Calculated properties

When the (221) surface plane of osmium zirconium silicide (Os<sub>2</sub>ZrSi) (Fm-3m) is calculated with DFT (r2SCAN), the E<sub>surf</sub> is 2.4 J m-2. We ran DFT (r2SCAN) on rhenium platinum nitride (Re<sub>2</sub>PtN) (P-6m2) and found that its magnetic moment is 0.0 μB/atom. We ran DFT (r2SCAN) on Ca<sub>17</sub>CuMo<sub>6</sub>O<sub>35</sub>F (P1) and found that its ΔH<sub>f</sub> is -2.9 eV per atom. When a neutral vacant In site (VIn) in 3R-InSe is calculated with r2SCAN+rVV10, the change in net magnetic moment per vacancy is 0.00 μB. When Al₄B₄O₁₄PbSr (P1̄, No. 2) is calculated with hybrid DFT (HSE06), the calculated band gap is 5.5 eV. When the dilute limit of Sn doping in Cu-Al-Sn compound Cu<sub>24</sub>Al<sub>7</sub>Sn (I4/mmm) is calculated with DFT (r2SCAN), the dopant heat of solution ΔH<sub>sol</sub> is 0.59 eV, the dopant ΔH<sub>sol</sub> at saturation is 0.59 eV, the volume change per dopant atom is 7.9 Å³ and the E<sub>b</sub> (solute–vacancy) is 0.27 eV. When KBa<sub>2</sub>Ta<sub>2</sub>VO<sub>9</sub>(01-12) surface (P-3m1) (slab: large) is calculated with the study of adsorption in HSE06+D4 (starting from r2SCAN's structures), the E<sub>ads</sub> of CO (HSE06+D4) is -0.58 eV. When the (110) surface plane of manganese titanium nitride (MnTiN<sub>2</sub>) (Pna2<sub>1</sub>) is calculated with DFT (r2SCAN) (remark: may be polar), the E<sub>surf</sub> is 1.7 J m-2.